Computed values

Compound & Space group & Method & Result \\
\hline
Zr4Co3 & C2/m & DFT (r2SCAN) & average volume per atom 18.1 Å³ per atom \\
MgMn(OH)$_{2}$Cl$_{2}$ & P3m1, #156 & r²SCAN+U+rVV10 & computed direct gap E$_{g}$^dir 3.89 eV \\
Lu$_{7}$Ni$_{2}$Te$_{2}$ & Imm2, #44 & DFT (r2SCAN) & Drude plasma energy ħΩ_p 2.18 eV; v$_{F}$,rms 2.49 ×10⁵ m/s; product of resistivity and mean free path 29.4 ×10⁻¹⁶ Ω m²; minimum unscreened plasma frequency 0.88 eV; largest principal value of ω$_{p}$ 3.51 eV; ρ × λ (best axis) 12.2 ×10⁻¹⁶ Ω m² \\
Sc3ZrTi2N6 & C2/m & DFT (r2SCAN) & average Bader charge of Sc 1.79 e; average Bader charge of Zr 2.15 e; average Bader charge of Ti 1.88 e; average Bader charge of N -1.88 e \\
cubic AgNbO$_{3}$ & - & DFT (r2SCAN) & mean Bader atomic volume of silver 17.3 Å^3; mean Bader atomic volume of niobium 8.7 Å^3; mean Bader atomic volume of oxygen 12.1 Å^3 \\
LiAuC2 & P-6m2 & DFT (r2SCAN) & ΔE(VB1–VB2) 0.00 eV \\
post-aragonite BaCO$_{3}$ & - & DFT (r2SCAN) & stiffness matrix element C$_{44}$ 45.1 GPa; stiffness matrix element C$_{55}$ 4.0 GPa; stiffness matrix element C$_{66}$ 19.7 GPa \\
C$_{17}$H$_{17}$ClN$_{2}$O$_{2}$ & Pc, #7 & r²SCAN+rVV10 & C 2p PDOS per atom integrated over occupied states 2.8; occupied C 2p band center relative to the valence band maximum -5.17 eV; H 1s PDOS per atom integrated over occupied states 0.7; occupied H 1s band center relative to the valence band maximum -5.73 eV; O 2p PDOS per atom integrated over occupied states 4.4; occupied O 2p band center relative to the valence band maximum -4.89 eV \\